DFT results

Task: estimate the DFT (PBE) result for the (110) zincblende BP surface (F-43m) (19.2 Å film) (remark: doubtful: it includes the strain energy of another functional's geometry).
Answer: specific surface energy 2.0 J/m^2

Task: estimate the DFT-LDA result for ZrSnS2Te2 (P3m1).
Answer: density of states N(E) averaged over approximately E_F ± 0.4 eV 0.315 states/eV per atom